At the PBEsol level, the point defect Ni(Cu)^0 (site 2 of 3) in Ni4Cu3Al (Pmm2, no. 25) (periodic cell with 32 atoms) shows a DOS within ~0.4 eV of E_F of 0.874 states/eV per atom.

According to r2SCAN, the point defect C(i)^0 in YCu3O4 (Pm-3n, no. 223) (periodic cell with 32 atoms) has a DOS within ~0.4 eV of E_F of 0.371 states/eV per atom.

According to r2SCAN, a neutral In vacancy (site 4 of 5) in In5Ga2As2Sb5 (R3m) (42-atom cell) has a DOS within ~0.4 eV of E_F of 0.203 states/eV per atom.

At the rev-vdW-DF2 level, Ge substituting for As in Al2PAs (P-6m2) (1 in 9) shows a DOS within ~0.4 eV of E_F of 0.217 states/eV per atom.

According to r2SCAN, a neutral Ta-on-Mo antisite in Ta2MoN3 (P-62m) (36-atom cell) (remark: doubtful: the cells may differ in a second way, such as a distortion that only some of them made, so their differences needn't come from the stated change) has a DOS within ~0.4 eV of E_F of 0.284 states/eV per atom.

At the r2SCAN level, the point defect Pt(Ir) in BaIrSnGe (P4/nmm, no. 129) (1 in every 8 substituted) shows a DOS within ~0.4 eV of E_F of 0.440 states/eV per atom.

According to HSE06, Mn4FeGe3 (P-31m, no. 162) has a DOS within ~0.4 eV of E_F of 0.292 states/eV per atom, a spin polarization around the Fermi energy of -21.39 % and a largest local spin magnetic moment μ_spin of 3.803 Bohr magnetons.

At the r2SCAN+SOC level, ThPtAl (P31m, no. 157) shows a DOS within ~0.4 eV of E_F of 0.443 states/eV per atom.

At the OFR2 level, Ti6ZnBi (Pm-3) shows a DOS within ~0.4 eV of E_F of 1.386 states/eV per atom.

According to r2SCAN+SOC, BaPt2Cu3 (P6/mmm, no. 191) has a DOS within ~0.4 eV of E_F of 0.402 states/eV per atom.

According to r2SCAN, the point defect Co(Pd) in a sheet of FePd2O6 (1 in every 8 substituted) (remark: doubtful: the cells may be in different spin or electronic states, so their differences needn't come from the stated change) has a DOS within ~0.4 eV of E_F of 0.225 states/eV per atom, a spin polarization around the Fermi energy of -90.44 %, a net spin magnetic moment per cell of 9 Bohr magnetons and a largest local spin magnetic moment μ_spin of 2.297 Bohr magnetons.

At the GAM level, the point defect Ga(Ge) (next to 2 Ge, 7 Si, 3 Ti and 2 Zr) in ZrTi3Ge3Si5 (P2, no. 3) (1 in every 9 substituted) shows a DOS within ~0.4 eV of E_F of 0.394 states/eV per atom.

According to PBEsol, the point defect Al(Si) in Ca5AuSi2 (Fmmm, no. 69) (1 in every 8 substituted) has a DOS within ~0.4 eV of E_F of 0.614 states/eV per atom.

At the HSE06 level, NpFe4Al8 (I4/mmm) shows a DOS within ~0.4 eV of E_F of 0.346 states/eV per atom, a spin polarization around the Fermi energy of -19.26 % and a largest local spin magnetic moment μ_spin of 3.524 Bohr magnetons.

According to r2SCAN+rVV10, CrFeCo2 (P4/mmm, no. 123) (remark: doubtful) has a DOS within ~0.4 eV of E_F of 0.618 states/eV per atom, a spin polarization around the Fermi energy of -85.79 % and a largest local spin magnetic moment μ_spin of 3.132 Bohr magnetons.

At the PBEsol level, the point defect Br(S) (site 10 of 10) in Ta2W3S10 (P1, no. 1) (1 in every 20 substituted) shows a DOS within ~0.4 eV of E_F of 0.292 states/eV per atom.

According to HSE06, the point defect Cd(Ag) (site 3 of 6) in Ag2Cu (P3m1, no. 156) (1 in every 24 substituted) has a DOS within ~0.4 eV of E_F of 0.228 states/eV per atom.

According to r2SCAN+D3(BJ), Zn substituting for In in AuInSn (F-43m) (1 in 8) (remark: doubtful) has a DOS within ~0.4 eV of E_F of 0.290 states/eV per atom.

At the rMS-RPBEl level, NdRu4Sb12 (Im-3, no. 204) shows a DOS within ~0.4 eV of E_F of 0.639 states/eV per atom, a spin polarization around the Fermi energy of 17.83 % and a largest local spin magnetic moment μ_spin of 2.943 Bohr magnetons.

At the r2SCAN level, Ba2Au4AgGa3 (P-4m2, no. 115) shows a DOS within ~0.4 eV of E_F of 0.476 states/eV per atom.

At the r2SCAN level, the point defect Fe(Mo) (site 3 of 4) in Hf2Mo2C3Si (P3m1, no. 156) (25% Fe-doped) shows a DOS within ~0.4 eV of E_F of 0.379 states/eV per atom.

According to HSE06, the point defect Pt(Pd)^0 (site 7 of 7) in Pt3Pd13 (Amm2, no. 38) (periodic cell with 32 atoms) has a DOS within ~0.4 eV of E_F of 1.246 states/eV per atom.

According to PBEsol, a neutral Sc-on-Mg antisite (next to 1 Mg, 3 Sc and 12 Zn) in Mg3ScZn8 (P3m1) (36-atom cell) has a DOS within ~0.4 eV of E_F of 0.405 states/eV per atom.

At the PBEsol level, Rb2NiBr4Cl2 (I4/mmm, no. 139) shows a DOS within ~0.4 eV of E_F of 0.300 states/eV per atom.

According to r2SCAN, the point defect Ag(Au) (16-fold site) in Au6Cu7 (R-3m, no. 166) (1 in every 24 substituted) has a DOS within ~0.4 eV of E_F of 0.294 states/eV per atom.

At the MS0 level, Cu2NiZnTe4 (I-42m, no. 121) shows a DOS within ~0.4 eV of E_F of 0.669 states/eV per atom.

According to r2SCAN-L, TiPt4Se8Te2 (P3m1, no. 156) has a DOS within ~0.4 eV of E_F of 0.325 states/eV per atom, a spin polarization around the Fermi energy of 9.38 % and a largest local spin magnetic moment μ_spin of 0.122 Bohr magnetons.

At the HSEsol level, the point defect P(Se) (site 2 of 2) in Sc4Se3S (Cmmm, no. 65) (1 in every 12 substituted) shows a DOS within ~0.4 eV of E_F of 0.400 states/eV per atom.

According to HSE03, the point defect S(O) in Ca4PtBiO (I4mm, no. 107) (1 in every 5 substituted) has a DOS within ~0.4 eV of E_F of 0.294 states/eV per atom.

At the HSE06 level, the point defect B(C) (next to 3 Hf, 2 Nb and 1 Ta) in Hf3Ta2NbC6 (P-1, no. 2) (1 in every 12 substituted) shows a DOS within ~0.4 eV of E_F of 0.217 states/eV per atom.

At the HSE06 level, Fe11Ni2Co2Pt (P1, no. 1) (dopants close together) shows a DOS within ~0.4 eV of E_F of 0.309 states/eV per atom, a spin polarization around the Fermi energy of -24.99 %, a net spin magnetic moment per cell of 38.02 Bohr magnetons and a largest local spin magnetic moment μ_spin of 3.189 Bohr magnetons.

At the r2SCAN level, Nb4Si4Bi3Sb (I4mm, no. 107) shows a DOS within ~0.4 eV of E_F of 0.264 states/eV per atom and a ΔH_mix relative to NbSiSb (P4/nmm) and NbSiBi (P4/nmm) of 6.687 meV/atom.